According to LDA, a neutral Sn monovacancy (V(Sn)) in ordered Sn0.125Ge0.875 in Imm2 (Ge-rich environment, 32 atoms per supercell) (remark: doubtful: it includes the strain energy of another functional's geometry) has an E_f of 3.08 eV.

At the r²SCAN level, neutral interstitial P (P(i)) in GaAl5P3As3 in Pm (vs. pure elements, 24 atoms/cell) shows an E_f of 3.67 eV.

According to LDA, a Te-for-Br substitution (Te(Br)) (site 1 of 2) in Cs4HBr3 in Cmmm (8.33% Te-doped) has a calculated largest Eg near the Fermi energy of 2.668 eV and a calculated highest occupied to lowest unoccupied eigenvalue gap of 0.000 eV.

According to GGA-PBEsol, a neutral W monovacancy (V(W)) in Ti4WAl2C3 in R3m (vs. pure elements, 40 atoms/cell) has an E_f of 3.07 eV.

According to GGA-PBEsol, CdHg2S3 in Cc has a ΔHf of -0.35 eV atom⁻¹.

At the optPBE-vdW level, a Ge-for-O substitution (Ge(O)) (4-fold site) in Ca2Ga2O5 in Ima2 (1 of 20 replaced) shows a net spin magnetic moment per cell of 2 Bohr magnetons and a maximum local spin moment of 0.680 Bohr magnetons.

At the r²SCAN level, a neutral Zn vacancy in CaZnGe in P31m (27-atom cell) shows a mean outward relaxation of the nearest neighbours around the defect of 0.001 angstrom and a maximum atomic displacement in the host lattice of 0.160 angstrom.

At the GGA-PBEsol level, the ThCr2Si2-type BaRu2As2 (101) surface (slab thickness = 3.9 Å) shows an electron affinity χ of 4.27 eV.

According to WC, the CrMnCoSi (110) surface in F-43m (slab thickness = 4.0 Å) (remark: doubtful: it includes the strain energy of another functional's geometry) has a specific surface energy of 3.14 J/m².

At the HSE level, a Zr-for-La substitution (Zr(La)) (next to 4 Cu, 10 Ge and 1 Pt) in La2PtCuGe4 in C2 (1 of 8 replaced) shows a substitutional energy of 2.41 eV.

According to GGA-PBEsol, a substitutional Ni impurity (Ni(In)) in face-centered tetragonal In (1 of 32 replaced) (remark: doubtful: a label or description may not fit the structure that was computed) has an avg. dopant–NN distance (12 neighbors) of 3.263 angstrom.

According to GGA-PBEsol, the Ti2CuAl4 (11-20) surface in R3m (slab thickness = 7.0 Å) has an electron work function of 3.88 eV.